Compound, Symmetry, System, Functional, Remark, Result
CrAlSe3, P21/m, "sheet, 2 layers", TASK, -, ionization energy 6.01 eV
ilmenite cadmium metastannate, -, "Rh-for-Sn substitution, 1-in-8 replacement", PET-OMat-S (machine-learned potential), -, substitution energy 3.21 eV
MgCu5 intermetallic, "P6/mmm, #191", -, PBEsol, -, density of states within about 0.4 eV of the Fermi level 0.332 states/eV per atom
Mo9PtNiCu, P4mm, "W substituting for Mo (next to 8 Mo and 4 Ni), 1 in 36", r2SCAN, -, density of states within about 0.4 eV of the Fermi level 0.730 states/eV per atom
ordered In0.25Al0.75As0.75Sb0.25, "R3m, #160", "neutral native In interstitial, vs. pure elements, 32 atoms/cell", PBEsol, -, formation energy 2.50 eV
chromium manganese ruthenium arsenide (CrMnRuAs), "F-43m, #216", -, HSE06, doubtful, calculated band gap 0.00 eV
hafnium iridium germanide (HfIrGe), "Pnma, #62", "neutral native Ir interstitial, 24 atoms/cell", optB88-vdW, -, density of states within about 0.4 eV of the Fermi level 0.408 states/eV per atom
Pb7S5SeTe, Imm2, "P substituting for S (site 5 of 5), 20% P", r2SCAN, -, lattice constant a 4.245 Å; lattice constant b 6.027 Å; lattice constant c 30.81 Å; mean distance from the doped site to its 6 nearest neighbours 2.939 Å; change in volume per atom -0.783 %